formula	space group	theory	result
Hf2ZrCo	No. 123	r2SCAN	magnetic moment on the hafnium atom -0.04 μ_B; magnetic moment on the cobalt atom 1.46 μ_B
Fe2Ni8B	No. 71	r2SCAN	magnetic moment on the iron atom 3.11 μ_B; magnetic moment on the boron atom -0.08 μ_B
Hf2Co3Cu4	Fmmm	r2SCAN	magnetic moment on the hafnium atom -0.15 μ_B
Ni2PdPt3	No. 123	r2SCAN	magnetic moment on the nickel atom 1.05 μ_B; magnetic moment on the palladium atom 0.30 μ_B
GaMo4Te4S4	No. 216	r2SCAN	magnetic moment on the molybdenum atom 0.18 μ_B
Ti3AuN	No. 221	r2SCAN	magnetic moment on the titanium atom 0.25 μ_B; magnetic moment on the gold atom 0.03 μ_B; magnetic moment on the nitrogen atom -0.03 μ_B
NiRhPd2	No. 123	r2SCAN	magnetic moment on the nickel atom 1.04 μ_B; magnetic moment on the rhodium atom 1.09 μ_B; magnetic moment on the palladium atom 0.42 μ_B
Ag2CuSiS4	No. 82	r2SCAN	magnetic moment on the copper atom 0.24 μ_B; magnetic moment on the sulfur atom 0.08 μ_B
EuRh3B2	No. 191	r2SCAN	magnetic moment on the europium atom 6.74 μ_B
CoFeCm2O6	P21/c	r²SCAN+U	magnetic moment on the cobalt atom -0.16 μ_B; magnetic moment on the iron atom -3.91 μ_B; Cm magnetic moment 6.38 μ_B
Sr2MgIr2	No. 15	r2SCAN	magnetic moment on the iridium atom 0.18 μ_B
FeTi6S12	No. 12	r2SCAN	magnetic moment on the iron atom 3.27 μ_B
TiFe2B4	No. 71	r2SCAN	magnetic moment on the titanium atom 0.04 μ_B; magnetic moment on the iron atom 2.27 μ_B
HfCo2Cu	No. 123	r2SCAN	magnetic moment on the hafnium atom -0.19 μ_B; magnetic moment on the cobalt atom 0.73 μ_B; magnetic moment on the copper atom -0.04 μ_B
ScHfZn4	No. 216	r2SCAN	magnetic moment on the scandium atom 0.51 μ_B; magnetic moment on the hafnium atom 0.52 μ_B
Fe5Zn2B2	No. 64	r2SCAN	magnetic moment on the zinc atom -0.06 μ_B; magnetic moment on the boron atom -0.13 μ_B
Rb3K3CoF8	No. 166	r²SCAN+U	magnetic moment on the cobalt atom 2.67 μ_B
Sc12ZnIn3	No. 123	r2SCAN	magnetic moment on the zinc atom -0.05 μ_B
PuCoGa	No. 189	r2SCAN	magnetic moment on the plutonium atom 4.65 μ_B
In2CrCl4	I4/mmm	r²SCAN+U+rVV10	magnetic moment on the chromium atom 3.49 μ_B
CoNi2Ir	No. 10	r2SCAN	magnetic moment on the cobalt atom 1.96 μ_B; magnetic moment on the iridium atom 0.52 μ_B
Na4Pu3HfTe8	No. 166	r²SCAN+rVV10	magnetic moment on the plutonium atom 5.14 μ_B; magnetic moment on the hafnium atom 0.11 μ_B
Co2Pd8Pt	No. 12	r2SCAN	magnetic moment on the cobalt atom 2.34 μ_B; magnetic moment on the platinum atom 0.28 μ_B
VMn2Co3	Cmmm	r2SCAN	magnetic moment on the vanadium atom -0.66 μ_B